Computed values

formula, symmetry, theory, result
Rh3Te2, "P21/m, monoclinic", r2SCAN meta-GGA, ρλ product along the least favorable axis 76.2 ×10⁻¹⁶ Ω m²
Ba2In3Al4Sn, P-4m2, r2SCAN meta-GGA, average volume per atom 27 Å³ per atom
Na2LiNp3Se6, "C2/m, monoclinic", r²SCAN+rVV10, mh* along b 1.0 m_e; hole effective mass at 5° from the a axis 1.1 m_e; valence-band hole effective mass at an angle of 5° to the reciprocal axis c* 10 m_e
V8Al4C3N, "P-3m1, trigonal", r2SCAN meta-GGA, average volume per atom 12 Å³ per atom
BiGa2AlS6, C2/c, r2SCAN meta-GGA, occupation n_6s per Bi atom 2.0; centre of gravity of the occupied Bi 6s states with respect to the top of the valence band -9.87 eV; occupation n_6p per Bi atom 2.0; occupation n_4s per Ga atom 1.0; centre of gravity of the occupied Ga 4s states with respect to the top of the valence band -7.54 eV; occupation n_4p per Ga atom 1.6
HgCr2O4, "Fd-3m, cubic", r²SCAN+U, absolute difference between majority- and minority-spin VBM energies 0.90 eV; opposite-spin CBM relative to the overall CBM 0.41 eV
C6H18ClN3O7S, "P31c, trigonal", r2SCAN meta-GGA, r2SCAN Eg w/o SOC 5.70 eV
Sr2Pd12Cu5, "R-3m, rhombohedral", r2SCAN meta-GGA, average volume per atom 16 Å³ per atom
C15H21N2P, "P-1, triclinic", r²SCAN+rVV10, electric field gradient Vzz at P -1.28 ×10²¹ V/m²; electric field gradient asymmetry η at the phosphorus nucleus 0.57
Hf3Pd, P4/mmm, r2SCAN meta-GGA, mean Bader charge on hafnium atoms 0.50 e; mean Bader charge on palladium atoms -1.50 e
C10H12N6O, "C2/c, monoclinic", r²SCAN+rVV10, average Bader volume of C 8.9 Å³; average Bader volume of H 6.2 Å³; average Bader volume of O 15.3 Å³; average Bader volume of N 17.6 Å³
Sr2La2Cr3MoO12, "C2/m, monoclinic", r²SCAN+U, occupation n_4d per Mo atom 3.5; centre of gravity of the occupied Mo 4d states with respect to the top of the valence band -5.20 eV; occupation n_2p per O atom 5.0; centre of gravity of the occupied O 2p states with respect to the top of the valence band -3.74 eV
Pd3Se4, "R-3m, rhombohedral", r²SCAN+rVV10, modulus of rigidity (G) 26.2 GPa; Young's modulus 69.6 GPa; Poisson's ratio (μ) 0.33; crystallographic density Dx 7.74 g/cm3; bulk modulus B 62.1 GPa; elastic anisotropy (universal index) 1.1
SbF5, "C2/c, monoclinic", r²SCAN+rVV10, "DOS effective mass md* of the conduction band 0.83 m_e; Nc at 300 K 1.9e+19 cm^-3; energy separation to the next conduction band 1.86 eV; hole effective mass mh* 17 m_e; m*_DOS,h 20 m_e; NV (300 K) 2.2e+21 cm^-3"
NaLiRhCl6, "P-31c, trigonal", r2SCAN meta-GGA, DOS at the Fermi level 0.52 per eV per atom
Ni3Ge2S2, "R-3m, rhombohedral", r2SCAN meta-GGA, average Bader volume of Ni 11.2 Å³; average Bader volume of Ge 16.3 Å³; average Bader volume of S 17.7 Å³
La4Bi2SeS, "Imma, orthorhombic", r²SCAN+rVV10, mean Bader charge on lanthanum atoms 1.55 e; mean Bader charge on bismuth atoms -1.57 e; mean Bader charge on selenium atoms -1.50 e; mean Bader charge on sulfur atoms -1.54 e
CsTlPbF4, "I4mm, tetragonal", r2SCAN meta-GGA, average volume per atom 24 Å³ per atom
ScMnP, "P-62m, hexagonal", r2SCAN meta-GGA, average Bader volume of Sc 10.7 Å³; average Bader volume of Mn 13.7 Å³; average Bader volume of P 21.7 Å³
Sr2Pt2Sn, "C2/c, monoclinic", r2SCAN meta-GGA, occupation n_5d per Pt atom 9.3; occupied Pt 5d band center relative to the Fermi level -3.22 eV; occupation n_5s per Sn atom 1.6; occupied Sn 5s band center relative to the Fermi level -7.65 eV; occupation n_5p per Sn atom 3.3; occupied Sn 5p band center relative to the Fermi level -2.88 eV
CsAg2Br2Cl, "Cmcm, orthorhombic", r²SCAN+rVV10, hull distance 36 meV per atom; cohesive energy (E_coh) 2.93 eV per atom; crystallographic density Dx 4.81 g/cm3
Ca3Al2Ge3, "Pnma, orthorhombic", r2SCAN meta-GGA, DOS at the Fermi level 0.034 per eV per atom
CaSn(AsO4)2, "C2/m, monoclinic", r2SCAN meta-GGA, mh* along b 1.4 m_e; effective hole mass 14° away from the [10−1] direction 3.1 m_e; effective hole mass 7° away from the [101] direction 31 m_e
Cs2KYbF6, "Fm-3m, cubic", r2SCAN meta-GGA, "DOS effective mass md* of the conduction band 23 m_e; Nc at 300 K 2.8e+21 cm^-3; energy separation to the next conduction band of the same spin 4.05 eV; exchange splitting between the conduction band minima of the two spin channels 4.07 eV; m*_DOS,h 41 m_e; NV (300 K) 6.6e+21 cm^-3"
Sr2LaF7, "P3m1, trigonal", HSE06 hybrid DFT, calculated direct gap Eg^dir 8.59 eV; calculated band gap including spin-orbit coupling 8.50 eV
BaPb2O2S, "P21/m, monoclinic", r²SCAN+rVV10, calculated minimum vertical band gap in the presence of SOC 2.54 eV
C7H5NO5Pb, P21/c, r²SCAN+rVV10, stiffness matrix element C11 98.0 GPa; stiffness matrix element C12 35.3 GPa; stiffness matrix element C13 23.7 GPa; stiffness matrix element C22 46.1 GPa; stiffness matrix element C23 14.0 GPa; stiffness matrix element C33 34.9 GPa
Tl5Se2Br, "I4/mcm, tetragonal", r²SCAN+rVV10, energy separation between the two highest valence bands 0.15 eV
Hf2TiFe, "Imm2, orthorhombic", r2SCAN meta-GGA, Ti-projected spin moment magnitude from a calculation with spin-orbit coupling 0.28 μB; Fe-projected spin moment magnitude from a calculation with spin-orbit coupling 1.29 μB
RbSrFeBr5, "C2/c, monoclinic", r²SCAN+U+rVV10, occupation n_4p per Rb atom 6.0; centre of gravity of the occupied Rb 4p states with respect to the top of the valence band -9.66 eV; occupation n_3d per Fe atom 6.2; centre of gravity of the occupied Fe 3d states with respect to the top of the valence band -3.67 eV; occupation n_4p per Br atom 5.7; centre of gravity of the occupied Br 4p states with respect to the top of the valence band -1.75 eV
NbCrSi, "Pnma, orthorhombic", r2SCAN meta-GGA, ρλ product along the least favorable axis 57.1 ×10⁻¹⁶ Ω m²
C6H6N2OS2, P21, r²SCAN+rVV10, energy separation between the two highest valence bands 0.10 eV